Relaxed structures from a DFT study of these cases:
- an O vacancy with 2 N in place of 2 O beside it near the interface of Al2O3 on cation-terminated In0.5Ga0.5As(001)
- an O vacancy near the interface of Al2O3 on cation-terminated In0.5Ga0.5As(001)

They can include metastable forms and reference structures, such as a clean host or a free molecule. Learned potentials proposed many of the starting structures, and made any amorphous part.

A periodic cell (Al58As48Ga28H2In28O97, charge +2), relaxed in r2SCAN:
261
Lattice="11.849 0 0 0 11.7451 0 0.4268 0.5867 31.418" pbc="T T T"
In 6.555 5.615 0.034
In 0.497 0.081 0.103
Ga 9.096 3.099 0.081
O 7.922 10.609 0.122
Ga 2.686 3.294 0.237
In 11.451 6.601 0.304
In 6.16 0.058 0.437
Ga 2.945 9.167 0.89
Ga 9.004 9.277 0.851
As 4.399 4.74 1.512
As 7.662 1.807 1.663
As 10.266 4.693 1.651
As 7.56 7.475 1.748
As 1.71 1.674 1.838
As 1.57 7.473 1.853
As 10.57 10.778 1.906
As 4.461 10.644 2.014
In 0.074 3.231 3.121
In 5.945 3.279 3.08
Ga 9.046 0.381 3.234
Ga 3.133 6.088 3.198
Ga 8.911 6.08 3.241
In 6.036 8.976 3.291
In 0.11 9.123 3.341
Ga 3.044 0.362 3.404
As 1.713 4.648 4.644
As 7.665 10.559 4.641
As 4.488 1.821 4.734
As 10.337 1.861 4.72
As 7.543 4.648 4.696
As 4.363 7.612 4.736
As 10.315 7.584 4.689
As 1.715 10.571 4.803
In 6.068 0.272 6.141
In 0.125 6.148 6.121
Ga 8.988 9.1 6.144
In 11.921 0.341 6.167
Ga 3.066 3.244 6.169
Ga 8.953 3.26 6.181
In 6.008 6.165 6.171
Ga 3.059 9.106 6.229
As 1.693 1.789 7.649
As 7.624 1.769 7.647
As 10.347 4.72 7.632
As 1.677 7.63 7.648
As 7.605 7.659 7.637
As 4.441 10.591 7.649
As 10.335 10.586 7.625
As 4.41 4.713 7.653
Ga 3.062 0.316 9.093
Ga 8.991 0.312 9.097
In 11.932 3.249 9.112
In 6.032 3.256 9.096
Ga 3.05 6.179 9.094
Ga 8.996 6.203 9.079
In 6.008 9.116 9.122
In 11.926 9.119 9.087
As 4.431 1.796 10.562
As 10.348 1.773 10.606
As 1.668 4.756 10.575
As 7.631 4.75 10.572
As 4.404 7.626 10.592
As 10.349 7.651 10.589
As 1.67 10.595 10.562
As 7.617 10.602 10.567
In 6.059 0.365 12.022
Ga 3.055 3.285 11.969
Ga 9.002 3.3 12.03
Ga 3.005 9.099 11.994
Ga 8.966 9.127 12.002
In 11.941 0.295 12.077
In 6.045 6.205 12.066
In 11.954 6.214 12.085
As 1.714 1.847 13.447
As 4.411 10.572 13.377
As 7.645 1.858 13.52
As 4.418 4.718 13.494
As 10.286 10.552 13.526
As 10.367 4.743 13.57
As 1.643 7.725 13.617
As 7.629 7.713 13.556
Ga 3.081 0.308 14.772
Ga 9.019 0.377 14.944
Ga 3.069 6.19 14.929
In 6.034 9.279 14.926
In 5.928 3.198 14.99
In 11.995 3.254 15
Ga 8.973 6.22 14.997
In 11.745 9.08 15.118
As 1.57 10.778 16.246
As 4.515 1.487 16.377
As 10.493 1.669 16.448
As 1.813 4.715 16.435
As 7.643 4.658 16.401
As 4.458 7.76 16.41
As 7.397 10.941 16.469
As 10.228 7.541 16.803
Ga 2.751 9.119 17.509
Ga 3.09 2.939 17.636
Ga 8.793 9.415 17.626
In 6.267 6.423 17.663
Ga 9.119 3.163 17.773
In 0.47 0.558 18.106
In 0.425 6.114 18.153
O 1.47 7.924 18.202
In 6.046 0.635 18.522
O 1.63 2.244 18.644
O 8.103 1.906 18.689
H 9.955 4.119 18.694
O 4.403 3.328 18.907
O 2.593 10.025 19.165
O 8.566 10.226 19.321
O 4.063 0.764 19.578
O 3.523 5.905 19.586
O 6.195 6.002 19.726
Al 1.182 8.77 19.713
O 0.759 4.78 19.808
Al 4.82 4.796 19.776
O 11.362 9.412 19.848
O 5.581 10.353 19.79
O 11.578 11.871 20.004
Al 1.224 3.111 20.108
Al 3.857 10.836 20.134
Al 10.155 10.741 20.188
Al 8.276 1.74 20.42
O 11.909 7.189 20.526
O 6.526 1.403 20.612
Al 4.393 2.238 20.581
Al 7.127 10.016 20.571
O 11.524 2.616 20.82
Al 3.186 6.796 20.99
O 2.362 8.308 20.985
O 9.446 0.568 21.117
O 2.751 3.126 21.129
O 5.395 3.76 21.092
O 8.647 3.279 21.334
Al 0.472 5.694 21.273
Al 6.277 6.821 21.342
O 7.222 8.343 21.271
Al 10.966 8.46 21.415
O 9.572 9.711 21.566
Al 11.459 0.952 21.678
O 3.156 10.668 21.831
Al 10.375 3.406 21.942
Al 6.951 3.802 21.952
O 2.128 5.737 22.048
O 4.626 6.923 21.99
O 7.273 11.113 21.972
O 4.432 1.189 22.126
O 10.988 5.033 22.244
O 1.318 1.045 22.339
Al 6.149 0.774 22.382
O 7.011 5.539 22.351
O 9.89 7.443 22.473
O 0.376 9.092 22.53
Al 2.2 9.26 22.501
Al 2.85 4.138 22.592
Al 8.494 8.566 22.628
Al 2.946 0.452 22.778
Al 9.066 11.294 22.791
O 6.742 2.458 23.038
O 10.953 11.448 22.973
O 10.985 2.311 23.203
O 4.204 4.707 23.545
Al 10.262 6.108 23.56
O 1.476 3.77 23.662
O 2.941 8.11 23.662
Al 1.056 2.039 23.831
Al 3.834 6.555 23.756
O 8.719 9.881 23.849
O 8.867 1.007 23.855
O 7.604 7.676 23.91
Al 11.857 10.244 23.863
Al 7.238 5.991 24.085
O 1.818 10.319 24.127
O 8.946 5.16 24.226
O 2.809 1.36 24.317
O 6.204 12.108 24.26
Al 7.366 1.664 24.462
O 11.765 6.405 24.471
O 5.305 6.721 24.729
Al 1.137 5.139 24.806
Al 10.28 1.61 24.882
O 6.767 4.663 25.147
Al 2.442 8.971 25.139
O 12.07 1.361 25.203
Al 4.992 4.662 25.213
O 2.69 5.844 25.199
Al 8.199 8.886 25.205
O 11.072 9.543 25.272
O 6.374 9.496 25.405
O 9.512 7.515 25.567
Al 8.534 4.077 25.68
O 10.256 3.315 25.76
Al 11.435 7.78 25.775
Al 6.078 11.193 25.787
Al 3.701 1.456 25.865
O 7.867 2.428 25.912
O 4.594 3.034 25.921
Al 5.425 8.106 25.905
O 1.291 8.271 26.246
O 3.767 8.685 26.247
O 9.745 12.189 26.247
O 1.031 4.283 26.344
O 4.568 11.773 26.445
Al 10.296 10.473 26.734
Al 0.739 1.002 26.829
O 8.616 9.641 26.772
O 4.533 5.341 26.905
Al 2.64 5.049 27.049
O 2.391 1.46 27.09
Al 11.403 3.621 27.111
O 11.164 6.526 27.081
Al 9.398 6.598 27.08
O 6.593 7.41 27.078
O 12.103 11.137 27.096
O 8.691 5.005 27.212
O 6.943 12.002 27.153
Al 8.45 1.234 27.332
Al 2.633 8.044 27.639
Al 4.869 3.631 27.718
O 11.541 2.011 27.857
O 1.937 6.399 27.989
Al 7.642 8.777 28.095
O 3.122 3.756 28.21
Al 5.602 6.302 28.154
O 10.854 9.382 28.215
Al 5.449 12.054 28.333
O 4.927 2.036 28.398
O 8.663 2.634 28.449
O 6.245 4.591 28.482
Al 12.128 6.152 28.484
O 8.883 7.406 28.496
O 4.182 7.51 28.46
O 6.07 9.659 28.454
Al 0.396 10.342 28.637
Al 3.095 1.898 28.738
Al 7.981 4.195 28.711
O 11.741 4.442 28.702
O 1.994 9.473 28.712
O 9.271 12.021 28.794
O 3.737 11.85 29.103
Al 10.649 1.284 29.251
Al 10.018 8.427 29.485
Al 5.213 8.53 29.468
O 8.466 9.464 29.552
O 6.237 7.097 29.746
O 11.458 7.143 29.706
Al 3.056 10.441 29.78
Al 8.112 11.133 29.787
O 11.792 11.684 29.752
O 6.55 11.994 29.807
O 1.722 2.07 29.893
Al 0.645 3.479 30.029
O 8.335 4.717 30.417
O 10.889 2.609 30.546
O 4.208 9.358 30.615
H 4.142 3.218 30.68
O 1.505 4.605 31.05
O 10.495 8.803 31.192
O 2.181 10.77 31.263

A periodic cell (Al58As48Ga28H2In28O97, charge +2), relaxed in r2SCAN:
261
Lattice="11.849 0 0 0 11.7451 0 0.4268 0.5867 31.418" pbc="T T T"
In 6.562 5.587 0.01
In 0.489 0.078 0.065
Ga 9.104 3.08 0.063
O 7.912 10.598 0.101
Ga 2.675 3.274 0.214
In 11.463 6.582 0.283
In 6.157 0.051 0.412
Ga 9 9.266 0.816
Ga 2.945 9.163 0.872
As 4.401 4.721 1.502
As 10.272 4.679 1.639
As 7.666 1.788 1.654
As 7.567 7.453 1.728
As 1.712 1.649 1.823
As 1.579 7.458 1.839
As 10.566 10.764 1.885
As 4.466 10.633 2.005
In 0.079 3.212 3.104
In 5.951 3.263 3.068
Ga 9.048 0.36 3.228
Ga 3.142 6.072 3.187
Ga 8.919 6.064 3.229
In 6.044 8.956 3.269
In 0.112 9.108 3.317
Ga 3.046 0.345 3.397
As 1.717 4.63 4.628
As 7.664 10.539 4.631
As 4.489 1.809 4.723
As 10.341 1.847 4.71
As 7.552 4.631 4.685
As 4.37 7.599 4.725
As 10.32 7.574 4.674
As 1.718 10.546 4.792
In 6.072 0.257 6.141
In 0.131 6.131 6.117
Ga 8.993 9.082 6.15
In 11.927 0.323 6.165
Ga 3.071 3.229 6.175
Ga 8.961 3.244 6.19
In 6.017 6.15 6.171
Ga 3.066 9.086 6.239
As 1.699 1.771 7.639
As 7.626 1.751 7.641
As 4.414 4.702 7.644
As 10.353 4.714 7.626
As 1.678 7.61 7.644
As 7.61 7.644 7.629
As 4.445 10.581 7.644
As 10.336 10.574 7.617
Ga 3.067 0.303 9.122
Ga 8.995 0.293 9.123
In 6.041 3.244 9.113
In 11.945 3.238 9.124
Ga 3.062 6.164 9.121
Ga 9.001 6.189 9.11
In 6.025 9.107 9.14
In 11.922 9.099 9.103
As 4.441 1.786 10.566
As 10.353 1.767 10.593
As 1.673 4.744 10.578
As 7.628 4.741 10.575
As 4.424 7.617 10.584
As 10.34 7.648 10.599
As 1.664 10.578 10.555
As 7.619 10.591 10.583
Ga 3.08 3.285 12.011
Ga 3.011 9.079 12.014
In 11.93 0.273 12.103
In 6.075 0.364 12.081
Ga 9.005 3.28 12.063
In 6.077 6.217 12.12
In 11.961 6.208 12.119
Ga 8.95 9.105 12.078
As 1.715 1.83 13.429
As 4.412 10.553 13.369
As 7.649 1.864 13.548
As 4.438 4.725 13.503
As 10.291 10.545 13.545
As 10.354 4.736 13.557
As 1.674 7.707 13.595
As 7.627 7.709 13.624
Ga 3.093 0.295 14.793
Ga 8.989 0.343 15.023
In 11.994 3.245 14.996
Ga 3.133 6.228 14.999
In 5.937 9.235 15.034
In 6.004 3.285 15.076
Ga 9.004 6.179 15.106
In 11.781 9.05 15.133
As 1.589 10.761 16.241
As 4.545 1.506 16.332
As 10.48 1.691 16.438
As 1.824 4.692 16.396
As 7.567 4.788 16.541
As 4.5 7.633 16.539
As 7.419 10.862 16.481
As 10.303 7.577 16.745
Ga 2.779 9.064 17.504
Ga 3.09 2.924 17.613
Ga 9.088 3.224 17.752
Ga 8.385 9.05 17.817
In 6.756 6.964 17.94
In 0.454 0.544 18.082
In 0.394 6.102 18.081
O 1.466 7.898 18.194
In 6.071 0.581 18.515
O 1.626 2.228 18.615
O 8.126 1.916 18.662
H 9.995 4.13 18.666
O 4.391 3.332 18.872
O 2.581 10.011 19.145
O 8.492 10.221 19.363
O 4.073 0.763 19.539
O 3.529 5.897 19.578
Al 4.873 4.834 19.669
Al 1.164 8.743 19.703
O 0.745 4.781 19.763
O 6.214 6.039 19.768
O 11.348 9.401 19.846
O 5.556 10.343 19.805
O 11.535 11.859 19.962
Al 1.214 3.113 20.072
Al 10.109 10.71 20.144
Al 3.837 10.835 20.111
Al 8.29 1.738 20.391
Al 4.381 2.265 20.523
O 11.908 7.197 20.532
O 6.548 1.386 20.584
Al 7.098 10.011 20.596
O 11.522 2.605 20.794
O 5.409 3.772 21.018
Al 3.191 6.79 20.972
O 2.36 8.304 20.978
O 9.444 0.568 21.117
O 2.735 3.117 21.101
Al 0.475 5.69 21.235
O 8.647 3.282 21.309
O 7.201 8.348 21.32
Al 6.263 6.82 21.375
Al 10.962 8.465 21.415
Al 11.438 0.93 21.641
O 9.573 9.715 21.579
O 3.143 10.676 21.816
Al 10.374 3.399 21.912
Al 6.943 3.806 21.908
O 2.121 5.73 22.027
O 4.609 6.932 22.007
O 7.258 11.116 21.991
O 4.428 1.211 22.081
O 10.992 5.025 22.215
Al 6.143 0.789 22.349
O 1.301 1.036 22.311
O 7.007 5.529 22.367
O 9.885 7.44 22.475
O 0.372 9.098 22.528
Al 2.195 9.26 22.49
Al 2.85 4.135 22.559
Al 8.491 8.566 22.638
Al 2.945 0.474 22.732
Al 9.056 11.292 22.78
O 6.732 2.472 23.013
O 10.944 11.461 22.986
O 10.979 2.318 23.188
O 4.198 4.703 23.528
Al 10.276 6.088 23.527
O 1.479 3.764 23.641
Al 3.829 6.555 23.735
O 2.925 8.105 23.662
O 8.85 1.012 23.847
Al 1.039 2.036 23.795
O 7.602 7.669 23.93
O 8.711 9.884 23.858
Al 11.853 10.246 23.857
Al 7.264 5.978 24.084
O 1.809 10.315 24.132
O 8.962 5.158 24.227
O 2.806 1.359 24.285
O 6.177 12.132 24.252
Al 7.35 1.681 24.441
O 11.762 6.394 24.462
O 5.285 6.709 24.735
Al 10.28 1.596 24.848
Al 1.138 5.127 24.785
Al 2.431 8.968 25.133
O 12.07 1.362 25.183
Al 4.99 4.675 25.194
O 6.772 4.667 25.154
O 2.689 5.828 25.2
Al 8.195 8.885 25.21
O 11.07 9.537 25.267
O 6.365 9.499 25.409
O 9.507 7.522 25.583
Al 8.537 4.066 25.669
Al 3.696 1.458 25.831
O 10.247 3.296 25.75
Al 11.427 7.771 25.761
Al 6.07 11.2 25.765
O 7.85 2.423 25.911
O 4.588 3.039 25.907
Al 5.418 8.102 25.892
O 1.285 8.261 26.246
O 3.76 8.684 26.244
O 9.746 12.182 26.23
O 1.024 4.277 26.33
O 4.566 11.784 26.445
Al 10.293 10.466 26.72
Al 0.736 0.998 26.805
O 8.611 9.639 26.78
O 4.535 5.336 26.905
Al 2.637 5.043 27.025
O 2.39 1.456 27.067
Al 11.398 3.612 27.089
O 11.162 6.512 27.07
Al 9.398 6.585 27.074
O 6.587 7.411 27.078
O 12.099 11.136 27.087
O 6.938 11.994 27.145
O 8.701 4.987 27.209
Al 8.449 1.221 27.304
Al 2.629 8.036 27.626
Al 4.866 3.628 27.698
O 11.547 2.007 27.848
O 1.941 6.388 27.985
Al 5.599 6.292 28.142
Al 7.645 8.76 28.092
O 3.115 3.75 28.196
O 10.855 9.372 28.21
Al 5.439 12.062 28.307
O 4.924 2.041 28.396
O 8.702 2.61 28.45
O 6.254 4.577 28.472
Al 12.131 6.139 28.464
O 8.884 7.385 28.497
O 4.179 7.507 28.457
O 6.09 9.651 28.479
Al 0.391 10.341 28.624
Al 3.091 1.895 28.709
Al 7.989 4.171 28.693
O 11.736 4.432 28.689
O 1.988 9.468 28.708
O 9.258 11.992 28.77
O 3.732 11.847 29.09
Al 10.615 1.289 29.217
Al 10.025 8.411 29.472
Al 5.213 8.519 29.464
O 8.473 9.44 29.561
O 6.226 7.076 29.747
O 11.462 7.124 29.695
O 11.772 11.687 29.737
Al 3.055 10.436 29.763
Al 8.093 11.11 29.757
O 6.541 11.995 29.791
O 1.732 2.067 29.888
Al 0.642 3.468 30.003
O 8.335 4.691 30.409
O 10.889 2.597 30.538
O 4.206 9.354 30.609
H 4.155 3.226 30.671
O 1.491 4.587 31.051
O 10.507 8.785 31.185
O 2.18 10.766 31.253

A periodic cell (Al58As48Ga28H2In28O97, charge +2), relaxed in r2SCAN:
261
Lattice="11.849 0 0 0 11.7451 0 0.4268 0.5867 31.418" pbc="T T T"
In 6.541 5.617 0.035
In 0.494 0.072 0.116
Ga 9.082 3.1 0.084
O 7.916 10.598 0.129
Ga 2.678 3.293 0.243
In 11.439 6.595 0.306
In 6.155 0.046 0.455
Ga 2.936 9.156 0.887
Ga 8.996 9.267 0.862
As 4.389 4.737 1.509
As 7.653 1.804 1.663
As 10.253 4.689 1.651
As 1.701 1.673 1.842
As 1.559 7.466 1.849
As 7.546 7.47 1.75
As 10.562 10.772 1.908
As 4.445 10.634 2.015
In 0.06 3.227 3.124
In 5.933 3.272 3.078
Ga 9.036 0.377 3.235
Ga 3.117 6.082 3.196
Ga 8.897 6.073 3.243
In 6.021 8.97 3.295
In 0.102 9.115 3.342
Ga 3.032 0.358 3.407
As 1.697 4.647 4.641
As 7.651 10.556 4.635
As 4.477 1.817 4.732
As 10.322 1.857 4.719
As 7.529 4.64 4.691
As 4.346 7.604 4.732
As 10.303 7.579 4.685
As 1.704 10.565 4.801
In 6.055 0.266 6.141
In 0.109 6.145 6.124
Ga 8.973 9.095 6.138
In 11.907 0.336 6.162
Ga 3.052 3.242 6.163
Ga 8.937 3.253 6.181
In 5.989 6.152 6.164
Ga 3.045 9.101 6.229
As 1.68 1.787 7.635
As 7.607 1.764 7.646
As 4.391 4.708 7.649
As 10.329 4.714 7.627
As 1.662 7.629 7.647
As 7.585 7.65 7.616
As 4.427 10.587 7.646
As 10.32 10.582 7.615
Ga 3.045 0.32 9.084
Ga 8.978 0.306 9.092
In 6.006 3.245 9.094
In 11.922 3.246 9.103
Ga 3.035 6.178 9.094
Ga 8.968 6.198 9.066
In 5.992 9.098 9.109
In 11.911 9.122 9.083
As 7.604 10.581 10.545
As 4.407 1.787 10.565
As 10.339 1.771 10.592
As 1.658 4.748 10.567
As 7.597 4.75 10.559
As 4.386 7.628 10.593
As 10.323 7.647 10.561
As 1.649 10.612 10.55
In 6.036 0.325 11.998
Ga 3.039 3.285 11.979
Ga 8.978 3.296 12
Ga 2.984 9.12 11.98
Ga 8.953 9.117 11.989
In 11.932 0.309 12.084
In 6.008 6.188 12.075
In 11.926 6.211 12.051
As 4.393 10.567 13.395
As 7.64 1.813 13.46
As 1.694 1.863 13.474
As 4.385 4.707 13.518
As 10.331 4.748 13.529
As 7.622 7.697 13.538
As 10.278 10.544 13.511
As 1.596 7.749 13.553
Ga 3.084 0.328 14.793
Ga 8.994 0.35 14.924
In 5.967 3.156 14.942
Ga 2.99 6.233 14.885
In 6.019 9.23 14.917
In 11.926 3.276 14.99
Ga 8.977 6.229 14.995
In 11.738 9.083 15.108
As 1.569 10.791 16.239
As 7.689 4.603 16.328
As 4.487 1.553 16.402
As 1.632 4.858 16.407
As 4.443 7.679 16.351
As 7.354 10.929 16.439
As 10.459 1.659 16.455
As 10.227 7.57 16.793
Ga 2.808 9.108 17.418
Ga 3.115 3.225 17.462
In 5.881 5.901 17.553
Ga 8.773 9.417 17.58
Ga 9.044 3.11 17.786
In 0.524 0.665 18.067
O 4.678 4.079 18.182
O 1.484 8.005 18.186
In 0.363 6.228 18.312
In 6.061 0.662 18.491
O 1.763 2.335 18.6
O 7.995 1.853 18.724
H 9.841 4.009 18.79
O 2.712 10.075 19.108
O 8.601 10.21 19.294
O 4.102 0.86 19.645
Al 1.306 8.988 19.616
O 3.332 5.791 19.704
O 6.061 6.031 19.715
O 0.745 4.73 19.837
Al 4.734 4.816 19.764
O 5.622 10.415 19.788
O 11.466 9.415 19.899
O 11.612 11.873 19.962
Al 1.277 3.093 20.097
Al 3.91 10.888 20.142
Al 10.195 10.713 20.171
Al 8.247 1.671 20.454
O 11.72 7.038 20.473
Al 7.166 9.986 20.545
O 6.514 1.346 20.746
O 11.58 2.579 20.837
Al 4.426 2.064 20.894
O 5.365 3.629 20.923
O 2.256 8.28 20.939
Al 3.09 6.777 21.039
O 9.462 0.522 21.098
O 2.815 3.083 21.155
O 8.63 3.213 21.347
Al 0.397 5.624 21.292
Al 6.223 6.809 21.306
O 7.207 8.315 21.255
Al 10.985 8.396 21.393
O 9.589 9.65 21.523
Al 11.501 0.914 21.663
O 3.125 10.599 21.786
Al 10.371 3.339 21.941
Al 6.91 3.734 21.907
O 4.567 6.924 21.987
O 7.313 11.032 21.992
O 2.038 5.73 22.115
O 4.432 0.977 22.304
O 10.948 4.961 22.291
O 6.925 5.478 22.314
O 1.339 0.983 22.37
Al 6.19 0.653 22.473
O 9.89 7.406 22.485
Al 2.167 9.208 22.461
Al 2.807 4.139 22.606
Al 8.497 8.527 22.603
O 0.364 9.009 22.576
Al 9.086 11.256 22.783
O 10.964 11.401 22.935
Al 2.874 11.996 22.936
O 6.675 2.452 23.073
O 10.995 2.256 23.202
O 4.198 4.683 23.514
Al 10.239 6.077 23.575
O 2.916 8.1 23.643
O 1.464 3.728 23.678
O 8.868 0.997 23.832
Al 1.055 2 23.845
Al 3.815 6.54 23.753
O 8.757 9.835 23.833
Al 11.845 10.211 23.85
O 7.59 7.641 23.886
Al 7.21 5.953 24.048
O 1.859 10.364 24.064
O 8.909 5.136 24.216
O 6.278 12.058 24.305
O 2.778 1.315 24.379
Al 7.379 1.668 24.469
O 11.751 6.374 24.478
O 5.285 6.705 24.717
Al 1.126 5.115 24.804
Al 10.274 1.604 24.888
Al 2.454 8.982 25.115
O 12.055 1.342 25.218
Al 4.971 4.649 25.209
O 6.744 4.654 25.151
O 2.687 5.818 25.179
Al 8.202 8.854 25.185
O 11.086 9.537 25.276
O 6.382 9.474 25.396
O 9.512 7.494 25.55
Al 8.518 4.077 25.683
O 10.252 3.316 25.754
Al 11.436 7.765 25.759
Al 6.104 11.164 25.832
Al 3.695 1.443 25.903
O 7.873 2.421 25.92
O 4.574 3.027 25.925
Al 5.427 8.088 25.892
O 1.299 8.277 26.21
O 3.772 8.689 26.221
O 9.73 12.18 26.246
O 1.028 4.274 26.35
O 4.579 11.759 26.453
Al 10.292 10.465 26.733
Al 0.733 0.999 26.846
O 8.615 9.625 26.752
O 4.519 5.336 26.902
O 2.385 1.448 27.123
Al 11.394 3.618 27.115
Al 2.631 5.039 27.055
O 11.163 6.534 27.083
Al 9.396 6.597 27.077
O 6.59 7.397 27.07
O 12.097 11.132 27.099
O 8.689 5.004 27.212
O 6.949 11.995 27.188
Al 8.452 1.233 27.349
Al 2.631 8.048 27.62
Al 4.861 3.629 27.721
O 11.527 2.009 27.862
O 1.929 6.406 27.971
Al 5.595 6.299 28.148
Al 7.637 8.774 28.084
O 3.117 3.755 28.221
O 10.846 9.382 28.216
O 4.921 2.033 28.398
O 4.178 7.514 28.438
O 6.061 9.655 28.435
Al 5.448 12.053 28.356
O 8.649 2.637 28.453
O 6.237 4.59 28.477
Al 12.125 6.153 28.486
O 8.877 7.405 28.491
Al 0.39 10.338 28.64
Al 7.973 4.199 28.714
O 11.736 4.443 28.703
O 1.993 9.473 28.696
Al 3.09 1.899 28.763
O 9.271 12.026 28.807
O 3.737 11.85 29.121
Al 10.654 1.28 29.266
Al 10.008 8.425 29.485
Al 5.206 8.529 29.456
O 8.456 9.466 29.539
O 6.225 7.094 29.739
O 11.455 7.146 29.705
Al 3.049 10.436 29.778
Al 8.11 11.134 29.796
O 11.794 11.679 29.755
O 6.544 11.986 29.823
O 1.708 2.069 29.903
Al 0.635 3.482 30.038
O 8.324 4.721 30.417
O 10.881 2.611 30.55
O 4.202 9.35 30.607
H 4.123 3.202 30.68
O 1.501 4.611 31.049
O 10.479 8.797 31.192
O 2.168 10.755 31.258
